{"compound": "monoclinic CsHfZrTi₄GaSi₉Te₂", "space_group": "Pm", "method": "r²SCAN+rVV10", "volume [Å³ per atom]": 18}
{"compound": "trigonal Pt₃AgSn₄", "space_group": "P3̄m1", "method": "r²SCAN", "volume [Å³ per atom]": 21}
{"compound": "tetragonal TiNi₁₅Si₄", "space_group": "P4/mmm", "method": "r²SCAN", "volume [Å³ per atom]": 11}
{"compound": "trigonal K₃Li₅Bi₂", "space_group": "P3̄m1", "method": "r²SCAN+rVV10", "volume [Å³ per atom]": 34}
{"compound": "trigonal La₂Cu₃O₂", "space_group": "P3̄m1", "method": "r²SCAN", "volume [Å³ per atom]": 18}
{"compound": "orthorhombic SrCuGa", "space_group": "Pnma", "method": "r²SCAN", "volume [Å³ per atom]": 22}
{"compound": "trigonal Co₇Ni₂", "space_group": "P3̄1m", "method": "r²SCAN", "volume [Å³ per atom]": 11}
{"compound": "cubic Fe₁₆Co₃₂Si₁₅", "space_group": "Im3̄m", "method": "r²SCAN", "volume [Å³ per atom]": 11}